Simulation summary

DFT (r2SCAN) gives SrCu2O2 (I41/amd) (remark: without LO-TO splitting) a top optical phonon of 614 cm-1.
WC predicts that SnY6GeC2 (Fm-3m) has a volume of 22.2 Å³/atom.
PET-OMat-S (machine-learned potential) predicts that ZrInNaSe3 (P21/m) has a shear modulus (Hill average) of 16.31 GPa, a Young's modulus (Hill average) of 39.89 GPa, a Poisson's ratio (Hill average) of 0.223, a longitudinal speed of sound in a polycrystal of 3.056 km/s, a transverse speed of sound in a polycrystal of 1.825 km/s and an elastic Debye temperature of 202.1 K.
DFT (PBEsol) predicts that KBrF2 (P63/mmc) has a static permittivity of 5.3.
r2SCAN+SOC gives stannite-type ZnAg2GeS4 a mean electron mass of 0.18 m_e.
OFR2 gives Ti4CN (Cmmm) a density of states within about 0.4 eV of the Fermi level of 0.560 states/eV per atom.
When BaHN (Fm-3m) is measured, the formation enthalpy is -53.8 kcal/mol (298 K). PBEsol+D3(BJ) gives BaHN (I4mm) (remark: doubtful: it includes the strain energy of another functional's geometry) an energy of formation of -0.76 eV/atom.
PBEsol+D3(BJ) gives InAl2NAs2 (P3m1) (+3% biaxial strain in the (0001) plane) a volume of 20.4 Å³/atom.
DFT (PBEsol) gives Ba4AsBiO (I4mm) (remark: without LO-TO splitting) a top optical phonon of 277 cm-1.
DFT (LDA) predicts that MgBa3O (Pm-3m) has a theoretical band gap of 0.00 eV.
DFT (PBEsol) gives KGeO3 (P4mm) a volume of 14.0 Å³/atom.
r2SCAN+D4 predicts that Rb2Ca2SbBi (P4mm) (ε_[100] = +3%, uniaxial) (remark: without LO-TO splitting) has a top optical phonon of 195 cm-1.